Simulation summary

tetragonal LaPtAgAl₂ intermetallic in P4/nmm by r2SCAN => interband ε2 (0.5 eV) 74, interband ε2 (0.75 eV) 51, interband ε2 (1 eV) 29, interband ε2 (1.25 eV) 23, interband ε2 (1.5 eV) 22, interband ε2 (2 eV) 13
orthorhombic VMo₃Cr₄ intermetallic in Pmmm by r2SCAN => interband ε2 (0.5 eV) 16, interband ε2 (0.75 eV) 23, interband ε2 (1 eV) 28, interband ε2 (1.25 eV) 32, interband ε2 (1.5 eV) 36, interband ε2 (2 eV) 36
Pd5PtAs in P4/mmm by r2SCAN => interband ε2 (3 eV) 14, interband ε2 (5 eV) 5.1
rhombohedral SrRhZn₂ intermetallic in R3̄m by r2SCAN => interband ε2 (3 eV) 7.2, interband ε2 (5 eV) 2.9
trigonal Hf₂Ni₃AuAl₂ intermetallic in P3m1 by r2SCAN => interband ε2 (0.5 eV) 19, interband ε2 (0.75 eV) 24, interband ε2 (1 eV) 38, interband ε2 (1.25 eV) 23, interband ε2 (1.5 eV) 17, interband ε2 (2 eV) 11
hexagonal HfZr₂Zn₆ intermetallic in P6/mmm by r2SCAN => interband ε2 (3 eV) 10, interband ε2 (5 eV) 13
tetragonal Pt₂AuAl intermetallic in P4/mmm by r2SCAN => interband ε2 (0.5 eV) 28, interband ε2 (0.75 eV) 19, interband ε2 (1 eV) 20, interband ε2 (1.25 eV) 23, interband ε2 (1.5 eV) 22, interband ε2 (2 eV) 15
tetragonal scandium tin oxide (Sc₂SnO₂) in I4/mmm by r2SCAN => interband ε2 (3 eV) 7.4, interband ε2 (5 eV) 5.1
hexagonal CSb₃Zr₅ in P6₃/mcm by r2SCAN => interband ε2 (3 eV) 14, interband ε2 (5 eV) 12
tetragonal Y₂PtIn₈ intermetallic in P4/mmm by r2SCAN => interband ε2 (0.5 eV) 70, interband ε2 (0.75 eV) 47, interband ε2 (1 eV) 38, interband ε2 (1.25 eV) 36, interband ε2 (1.5 eV) 32, interband ε2 (2 eV) 27
monoclinic AsP₂Se₃Y₆ in C2/m by r2SCAN => interband ε2 (3 eV) 5.4, interband ε2 (5 eV) 8.0
monoclinic Au₉Sn intermetallic in C2/m by r2SCAN => interband ε2 (3 eV) 8.2, interband ε2 (5 eV) 5.1
orthorhombic VZn intermetallic in Cmme by r2SCAN => interband ε2 (3 eV) 27, interband ε2 (5 eV) 7.6
MoCr4Ga in F-43m by r2SCAN => interband ε2 (3 eV) 26, interband ε2 (5 eV) 14
hexagonal vanadium copper gold carbide (V₄CuAuC₂) in P6̄m2 by r2SCAN => interband ε2 (0.5 eV) 51, interband ε2 (0.75 eV) 39, interband ε2 (1 eV) 49, interband ε2 (1.25 eV) 34, interband ε2 (1.5 eV) 28, interband ε2 (2 eV) 28
K2TeCl5 in Cmcm by r2SCAN+rVV10 => interband ε2 (0.5 eV) 0.00, interband ε2 (0.75 eV) 0.00, interband ε2 (1 eV) 0.00, interband ε2 (1.25 eV) 0.00, interband ε2 (1.5 eV) 0.01, interband ε2 (2 eV) 0.04
monoclinic Ca₅Pt₂Sn₅ intermetallic in C2/m by r2SCAN => interband ε2 (3 eV) 13, interband ε2 (5 eV) 5.3
Zr2Rh5AlB2 in P4/mbm by r2SCAN => interband ε2 (3 eV) 16, interband ε2 (5 eV) 13
LaGaSn in P3m1 by r2SCAN => interband ε2 (3 eV) 19, interband ε2 (5 eV) 8.3
tetragonal PdPt₉Al₂ intermetallic in P4/mmm by r2SCAN => interband ε2 (3 eV) 12, interband ε2 (5 eV) 5.4
cubic Ca₂ZnGa intermetallic in Fm3̄m by r2SCAN => interband ε2 (0.5 eV) 56, interband ε2 (0.75 eV) 20, interband ε2 (1 eV) 10, interband ε2 (1.25 eV) 10, interband ε2 (1.5 eV) 12, interband ε2 (2 eV) 12
Ta2Ni2Pt in P4/mbm by r2SCAN => interband ε2 (0.5 eV) 37, interband ε2 (0.75 eV) 26, interband ε2 (1 eV) 24, interband ε2 (1.25 eV) 24, interband ε2 (1.5 eV) 19, interband ε2 (2 eV) 19
tetragonal La₄CuGa₃ intermetallic in P4/mmm by r2SCAN => interband ε2 (0.5 eV) 36, interband ε2 (0.75 eV) 36, interband ε2 (1 eV) 44, interband ε2 (1.25 eV) 35, interband ε2 (1.5 eV) 33, interband ε2 (2 eV) 25
orthorhombic Co₃Ga intermetallic in Pmmn by r2SCAN => interband ε2 (0.5 eV) 67, interband ε2 (0.75 eV) 48, interband ε2 (1 eV) 39, interband ε2 (1.25 eV) 35, interband ε2 (1.5 eV) 33, interband ε2 (2 eV) 19
monoclinic CaIrZnGa intermetallic in C2/m by r2SCAN => interband ε2 (0.5 eV) 53, interband ε2 (0.75 eV) 39, interband ε2 (1 eV) 31, interband ε2 (1.25 eV) 28, interband ε2 (1.5 eV) 22, interband ε2 (2 eV) 15
triclinic ZnInSn intermetallic in P1̄ by r2SCAN => interband ε2 (0.5 eV) 137, interband ε2 (0.75 eV) 106, interband ε2 (1 eV) 72, interband ε2 (1.25 eV) 54, interband ε2 (1.5 eV) 43, interband ε2 (2 eV) 23
monoclinic As₂PSc₆Se₃ in C2/m by r2SCAN => interband ε2 (0.5 eV) 13, interband ε2 (0.75 eV) 4.4, interband ε2 (1 eV) 8.1, interband ε2 (1.25 eV) 3.7, interband ε2 (1.5 eV) 3.2, interband ε2 (2 eV) 5.1
LaNiRh2 in R-3m by r2SCAN => interband ε2 (0.5 eV) 79, interband ε2 (0.75 eV) 68, interband ε2 (1 eV) 55, interband ε2 (1.25 eV) 56, interband ε2 (1.5 eV) 42, interband ε2 (2 eV) 25
SrAu in P21/m by r2SCAN => interband ε2 (0.5 eV) 48, interband ε2 (0.75 eV) 40, interband ε2 (1 eV) 35, interband ε2 (1.25 eV) 22, interband ε2 (1.5 eV) 12, interband ε2 (2 eV) 6.8
HfAgIn2 in P4/mmm by r2SCAN => interband ε2 (3 eV) 23, interband ε2 (5 eV) 5.0
orthorhombic scandium gallium germanide (Sc₂GaGe₂) in Immm by r2SCAN => interband ε2 (3 eV) 15, interband ε2 (5 eV) 9.4
monoclinic Ba₃Ag₄Au₂ intermetallic in C2/m by r2SCAN => interband ε2 (3 eV) 4.7, interband ε2 (5 eV) 4.2